Calculated properties

crystal  symmetry  case  method  remark  result
rhombohedral TiBaO₃  -  chlorine atom occupying an oxygen lattice site  r2SCAN  this charge state isn't settled  r_min(Cl–Ti), charge state q = 0 2.33 angstrom; magnitude of the Cl displacement from its lattice site for defect charge 0 0.03 angstrom
cubic TiSrO₃  Pm3̄m  interstitial chlorine atom  r2SCAN  the guest may have taken a host atom's site  r_min(Cl–Ti), charge state q = +1 2.29 angstrom; r_min(Cl–Ti), charge state q = -1 2.32 angstrom